Computed values

Calculations on HfCo2Al (I4/mmm) with vdW-DF yield a calculated band gap of 0.00 eV.
With r2SCAN+D3(BJ), we obtain for BaMgZnGa2 (I-4m2) a mean density of states in a window of roughly ±0.2 eV centred on EF of 0.412 states/eV per atom.
Calculations on InGaNSb (P21/m) with PBEsol yield an average distance from the N site to its 5 nearest neighbors of 2.250 Å.
Calculations on indium bismuthide (P4/nmm) (+2.25% shear strain between [100] and [001]) with HSEsol yield a Fermi velocity averaged over the Fermi surface of 7.405 10⁵ m/s, a strain energy per atom of 1.550 meV/atom and a τ_shear of 0.743 GPa.
With r²SCAN, we obtain for magnesium peroxide (Immm) a static relative permittivity of 10.4.
With r²SCAN, we obtain for In6GaAlAs8 (R3m) a D_calc of 5.315 g/cc, a mean nearest-neighbour distance of 2.569 Å, a lattice parameter along the a axis of 4.242 Å, a c lattice constant of 83.29 Å and an average distance from the As site to its 4 nearest neighbors of 2.600 Å.
With r²SCAN, we obtain for RhTi3 (Pm-3m) a D_calc of 6.421 g/cc, a mean nearest-neighbour distance of 2.825 Å, a lattice parameter along the a axis of 3.995 Å and an average distance from the Ti site to its 12 nearest neighbors of 2.825 Å.
With PBEsol, we obtain for TaNb3W2C3 (P3m1) (remark: without LO-TO splitting) a maximum zone-center phonon frequency (no LO-TO splitting) of 666 cm-1.